- a single Co adatom on Cu(111) with Ti in a quarter of its top layer: transition-state theory on PBEsol with r2SCAN+rVV10's prefactor (remark: not checked against measurements; the adatom is metastable, as it's lower once it enters or rearranges the surface; functionals disagree on its spin; the added element's arrangement is assumed) single-path hopping rate in the most favourable direction at 25 °C 390 s⁻¹, single-path hopping rate in the most favourable direction at 100 °C 35000 s⁻¹, single-path hopping rate in the most favourable direction at 250 °C 6e+06 s⁻¹, single-path hopping rate in the most favourable direction at 400 °C 1e+08 s⁻¹
- isolated Fe adatom on Pt(100): transition-state theory on PBEsol with r2SCAN+rVV10's prefactor (remark: the same calculation in r2SCAN+rVV10 missed its lab check on barriers) single-path hopping rate in the most favourable direction at 25 °C 5.8e-09 s⁻¹, single-path hopping rate in the most favourable direction at 100 °C 9.1e-05 s⁻¹, single-path hopping rate in the most favourable direction at 250 °C 5.5 s⁻¹, single-path hopping rate in the most favourable direction at 400 °C 2500 s⁻¹